Computed values

Ag2CuPS4 (space group I-4)
functional: HLE16
average electron effective mass: 0.42 mₑ

LiScI4 (space group C2/m)
functional: MS2
remark: doubtful
average electron effective mass: 1.24 mₑ

Ca2PbI6 (space group P-31m), sheet, 3 layers
functional: r2SCAN+D3(BJ)
average electron effective mass: 0.77 mₑ

IrSnSe (space group P2_1/c)
functional: mTASK
average electron effective mass: 1.77 mₑ

ordered Cs2Te0.5Se2.5 (space group Cm)
functional: DFT-r2SCAN
average electron effective mass: 0.53 mₑ

Cd2HgS2Te (space group I-4m2)
functional: DFT-r2SCAN
average electron effective mass: 0.07 mₑ

Cd3HgBeSTe4 (space group Pm)
functional: DFT-PBEsol
remark: doubtful: the gap is so narrow that the bands may be inverted
average electron effective mass: 0.05 mₑ

NbPo2H (space group R3m)
functional: r2SCAN+D3(BJ)
average electron effective mass: 0.44 mₑ

ordered Ba0.75Sr0.25O2 (space group Immm)
functional: SOGGA
average electron effective mass: 0.60 mₑ

RaGa2Br6 (space group R3), sheet, 2 layers thick
functional: HSE06+D3(BJ)
average electron effective mass: 0.90 mₑ

Cs2KMoBr4Cl2 (space group I4/mmm)
functional: optPBE-vdW
average electron effective mass: 1.97 mₑ

Y3CuO6 (space group P-1)
functional: DFT-PBEsol
average electron effective mass: 2.15 mₑ

Ta2NbSbO10 (space group Pm)
functional: LAK
remark: doubtful
average electron effective mass: 1.26 mₑ

Cs2TeCl4Br2 (space group I4/mmm)
functional: DFT-HSE06
average electron effective mass: 0.62 mₑ

Al3In2GaSe6 (space group Cm)
functional: r2SCAN+D3(BJ)
remark: doubtful
average electron effective mass: 0.45 mₑ

Fr2Se3 (space group Cmc2_1)
functional: DFT-PBEsol
average electron effective mass: 0.47 mₑ